Compound  Case  Method  Remark  Forward intrinsic coercive field (maximum-slope estimate from the switching path) [MV/cm]  Ec,int from the path's maximum slope, backward direction [MV/cm]
cation-deficient wurtzite Al0.75Sc0.25N with 2.08% of cation sites vacant to compensate Zr on 6.25% of cation sites  no applied stress, one quasirandom Al32Sc12Zr3N48 supercell, single-domain homogeneous reversal by way of the h-BN-type structure  DFT-PBEsol  the same calculation in r2SCAN+rVV10 missed its lab check; real films switch at far lower fields  9.4  8.7
polar o-ZrO2 with 3.12% of the cations replaced by Be and 1.56% of the O sites left vacant as compensation  no applied stress, Zr31BeO63 quasirandom supercell (one configuration), homogeneous reversal via polar-spacer layer interchange  DFT (r2SCAN)  the same calculation in r2SCAN+rVV10 missed its lab check; real films switch at far lower fields  7.1  8.0
polar orthorhombic (Pca21) Hf0.5Zr0.5O2 with Al on 3.12% of the cation sites, Ga on 3.12% of the cation sites and compensating vacancies on 1.56% of the O sites  stress-free, one quasi-random Hf15Zr15AlGaO63 cell, uniform polarization reversal through the tetragonal structure  r2SCAN+rVV10  this method missed its lab check; the tetragonal structure is distorted; real films switch at far lower fields  8.5  5.3
gadolinium-doped wurtzite AlN (16.7% of cation sites)  no applied stress, one quasirandom Al40Gd8N48 supercell, single-domain homogeneous reversal by way of the h-BN-type structure  DFT (r2SCAN)  the same calculation in r2SCAN+rVV10 missed its lab check; real films switch at far lower fields  34.0  32.8
polar orthorhombic (Pca21) ZrO2 with Ga on 3.12% of the cation sites, Sc on 3.12% of the cation sites and compensating vacancies on 1.56% of the O sites  stress-free, one quasi-random Zr30GaScO63 cell, uniform polarization reversal with oxygen crossing the cation planes, through Pbcm  DFT-PBEsol  the same calculation in r2SCAN+rVV10 missed its lab check; real films switch at far lower fields  13.8  13.7
wz-GaN:Ca,Ti with 16.7% Ca and 16.7% Ti as percentages of all cation sites  no applied stress, one quasirandom Ga32Ca8Ti8N48 supercell, single-domain homogeneous reversal by way of the h-BN-type structure  DFT (LDA)  the same calculation in r2SCAN+rVV10 missed its lab check; real films switch at far lower fields  24.4  24.4
polar o-Hf0.5Zr0.5O2 with 6.25% of the cations replaced by Al and 1.56% of the O sites left vacant as compensation  (111) thin film, in-plane biaxial strain 0%, one Hf15Zr15Al2O63 quasirandom supercell, homogeneous ferroelectric switching with the path passing through the tetragonal polymorph  DFT (r2SCAN)  the same calculation in r2SCAN+rVV10 missed its lab check; the tetragonal structure is distorted; real films switch at far lower fields  8.9  6.5
Ga,Nb-codoped polar orthorhombic ZrO2 (Pca2₁) with 6.25% Ga and 6.25% Nb on the cation sites  σ = 0, Zr28Ga2Nb2O64 SQS (one configuration), homogeneous P reversal through P4_2/nmc  DFT (r2SCAN)  the same calculation in r2SCAN+rVV10 missed its lab check; real films switch at far lower fields  4.4  5.3
gadolinium-doped wurtzite AlN (8.33% of cation sites)  no applied stress, one quasirandom Al44Gd4N48 supercell, single-domain homogeneous reversal by way of the h-BN-type structure  DFT (LDA)  the same calculation in r2SCAN+rVV10 missed its lab check; real films switch at far lower fields  26.1  26.0
polar o-ZrO2 with 6.25% of the cations replaced by Gd and 1.56% of the O sites left vacant as compensation  -1% biaxially strained (111) film, disorder represented by a single Zr30Gd2O63 SQS, concerted polarization flip via Pbcm as the oxygens pass between cations from one side of their plane to the other  DFT (r2SCAN)  the same calculation in r2SCAN+rVV10 missed its lab check; real films switch at far lower fields  16.0  14.2
Pca2₁ HfO2 with 6.25% Ce on the cation sites  no applied stress, Hf30Ce2O64 quasirandom supercell (one configuration), homogeneous reversal via polar-spacer layer interchange  DFT (LDA)  the same calculation in r2SCAN+rVV10 missed its lab check; another path to the same state is lower; real films switch at far lower fields  20.7  20.7
polar o-HfO2 with 3.12% of the cations replaced by Mg and 1.56% of the O sites left vacant as compensation  (111) thin film, in-plane biaxial strain +3%, one Hf31MgO63 quasirandom supercell, homogeneous ferroelectric switching with the path passing through the tetragonal polymorph  DFT-PBEsol  the same calculation in r2SCAN+rVV10 missed its lab check; the tetragonal structure is no minimum here, so the path may pass by others; real films switch at far lower fields  9.0  11.1